a-(La<sub>2</sub>O<sub>3</sub>)<sub>0.53</sub>(Al<sub>2</sub>O<sub>3</sub>)<sub>0.34</sub>(Ta<sub>2</sub>O<sub>5</sub>)<sub>0.13</sub> / r2SCAN+rVV10 (remark: a learned potential made the glass) / density 5.721 g/cm³ / Young's modulus 85.820 GPa / mean coordination of the cations 5.895 / mean bond length 2.261 Å / formation energy -3.491 eV/atom
a-Al<sub>0.58</sub>Zr<sub>0.42</sub>O<sub>0.734</sub>N<sub>0.651</sub> / r2SCAN+rVV10 (remark: a learned potential made the glass) / density 4.34 g/cm³